Calculated properties

Bi2TeO6 in Cmce, No. 64, gap: HSE06
functional: the Bethe-Salpeter equation (on r2SCAN's bands)
Eb^BSE (lowest singlet exciton): 0.223 eV
E(first non-dark singlet) − E(S1): 177 meV
exciton singlet–triplet splitting: 41.8 meV

ZrGeTe(001) surface in P4/nmm, No. 129
functional: RPBE
DFT-RPBE adsorption energy E_ads of H: 0.91 eV

LaRhAs(110) surface in I4_1md, No. 109
functional: r²SCAN
work function φ: 3.55 eV

L10 MnIr in P4/mmm, No. 123
functional: r²SCAN
density: 15.14 g/cm^3
energy above the lowest-energy combination of other phases: -127 meV/atom
cohesive energy: 5.65 eV per atom
density of states at the Fermi level: 0.47 per eV per atom

Ra2TmInSe5 in Cmc21
functional: r2SCAN+rVV10
density: 6.75 g/cm^3
energy above the lowest-energy combination of other phases: -2 meV/atom

UBr3F in C2/m, No. 12
functional: r2SCAN+rVV10
density: 5.82 g/cm^3
energy above the lowest-energy combination of other phases: 35 meV/atom
cohesive energy: 4.44 eV per atom

Li2PbSiO4 in I-42m, No. 121
functional: r²SCAN
density: 5.66 g/cm^3
energy above the lowest-energy combination of other phases: 40 meV/atom
cohesive energy: 5.07 eV per atom

Hf2ZnN(011) surface in Cmcm, No. 63
functional: r²SCAN
surface energy per unit area: 2.03 J m⁻²

HfCrB4 in Pbam, No. 55
functional: r²SCAN
remark: the magnetic order is undecided
net spin moment: 0.21 μB per atom

InAsSe in C2/m, No. 12
functional: r2SCAN+rVV10
shear modulus of elasticity: 17 GPa
Young's modulus: 42 GPa

SrGe4O9 in P321, No. 150, carbon at an interstitial site (C_i)
functional: r²SCAN
relaxation volume of one C interstitial: 12.0 Å^3
net spin moment change of the simulation cell after inserting one carbon atom: 0.00 μ_B

Ag2CdSiTe4 in I-4, No. 82
functional: r2SCAN+rVV10
density: 5.79 g/cm^3
energy above the lowest-energy combination of other phases: 5 meV/atom
cohesive energy: 2.98 eV per atom

sodium cobalt carbonophosphate in P2_1/m, No. 11
functional: r2SCAN+U
density: 3.14 g/cm^3
energy above the lowest-energy combination of other phases: -19 meV/atom

orthorhombic YF3 in Pnma, interstitial Cu
functional: r2SCAN, against HSE06's band edges
donor level below the CBM: 2.65 eV
acceptor CTL w.r.t. VBM: 7.61 eV
depth of the defect's deepest level from the nearer band edge: 4.34 eV

Sc4Co3Ru in P4/mmm, No. 123
functional: r²SCAN
density: 6.03 g/cm^3
energy above the lowest-energy combination of other phases: 5 meV/atom
cohesive energy: 4.94 eV per atom
density of states at the Fermi level: 0.37 per eV per atom

Ag2Al2Sn2Se7 in P1, No. 1, without spin polarization
functional: r²SCAN
enthalpy of formation: -0.51 eV per atom

La2MoN3 in Immm, No. 71
functional: r²SCAN
volume: 15.8 Å3/atom

Tl2HfO3 in P2_1/m, No. 11
functional: r2SCAN+rVV10
binding energy Eb between chains: 428 meV/Å

Sb2Se2S in R-3m, No. 166
functional: r2SCAN+D4
enthalpy of formation: -0.27 eV per atom

Mg2AgAl in Fm-3m, (110) surface
functional: r²SCAN
surface energy per unit area: 0.72 J m⁻²

Hf3Si2 in P4/mbm
functional: r²SCAN
elongation of the equilibrium crystal habit: 1
flatness of the Wulff construction: 1.019
weighted surface energy γ̄ (Wulff shape): 2.18 J m⁻²
formation energy ΔEf for a 5 nm crystallite: -0.539 eV per atom
Wadell sphericity of the Wulff polyhedron: 0.96

ScNi3 in Pm-3m, No. 221
functional: r²SCAN
energy cost of the most favourable interchange of two atoms of different species: 2.15 eV

ZrV2O7 in Pa-3
functional: r2SCAN+U
density: 2.86 g/cm^3
energy above the lowest-energy combination of other phases: -33 meV/atom
experiment: density 3.0223 g/cm³ (cubic, ceramic, 300 K, XRD Rietveld refinement)

Mg2NbN3 in Cmc2_1, No. 36
functional: HSE
calculated minimum direct energy gap: 3.96 eV
calculated Eg^SOC: 3.79 eV

VTcOF5·4H2O in P2_1, No. 4
functional: r2SCAN+U+rVV10
density: 3.15 g/cm^3
energy above the lowest-energy combination of other phases: 22 meV/atom

Ca7CdIn16O32 in P-43m, No. 215
functional: r2SCANh
calculated Eg^SOC: 3.31 eV
density: 5.76 g/cm^3
energy above the lowest-energy combination of other phases: 13 meV/atom

Bi(NS2)8(AsF6)7F6 in C2/m, No. 12
functional: rev-vdW-DF2
enthalpy of formation: -1.43 eV per atom

Sc2O3 in R-3c
functional: DD-RSH-CAM
calculated DD-RSH-CAM minimum direct gap minus fundamental gap: 0.17 eV

In2AsP in P-4m2, No. 115, fluorine at an interstitial site (F_i)
functional: the study of a defect (r2SCAN+rVV10, against HSE06's band edges)
ΔHf of the defect at EF = E_VBM + Eg/2 in its most favorable growth limit: 0.78 eV
formation energy of the interstitial with the Fermi level at midgap, referenced to the pure element: -2.76 eV

K2Ga4O7 in P-31m, No. 162
functional: r²SCAN
shear modulus of elasticity: 74 GPa
Young's modulus: 188 GPa

Mg4TiN4 in P-1, No. 2
functional: HSE
calculated minimum direct energy gap: 2.93 eV
density: 3.14 g/cm^3
energy above the lowest-energy combination of other phases: 32 meV/atom

Ni2MnGa in P4/mmm, No. 123
functional: r²SCAN
bulk elastic modulus: 167 GPa
experiment: Ni2MnGa (L2_1, Fm-3m): bulk modulus 146 GPa